HSE06 ΔSCF on r2SCAN+rVV10 geometries run on clean (-111) face of HfO2 in the monoclinic phase, surface O atom (bonded to 3 Hf, and to Ga of the adsorbate; 0.3 Å below the adsorbate-free surface's top heavy atom) beside the adsorbed product of the step GaEt3 → GaEt2* + Et*, coverage 0.76 per nm² (remark: its lab check passed, but had no case like this; the product may have lower forms) finished: core-level O 1s binding energy (from the vacuum level of the adsorbate-free surface, calibrated to one measured line) = 535.48 eV, core-level O 1s binding-energy shift (relative to the substrate's own line) = 0.00 eV
HSE06 ΔSCF on r2SCAN+rVV10 geometries run on α-cristobalite SiO2 (101) with silanol number αOH = 4.9 nm⁻² (single silanols), O atom (in C2H7O3Si; bonded to H and O; accepting an H bond from O, donating an H bond to O) of the adsorbed product of the step O-SiHMe2* + O3 → O-SiMe2(OOOH)* (earlier: SiH2Me2 binds at O-H and loses H as H2), coverage 0.61 per nm² (remark: its lab check passed, but had no case like this; the product may have lower forms; less sure, as electrons probably drifted into a level that the hole pulls down) finished: core-level O 1s binding energy (from the vacuum level of the adsorbate-free surface, calibrated to one measured line) = 539.46 eV, core-level O 1s binding-energy shift (relative to the substrate's own line) = 1.51 eV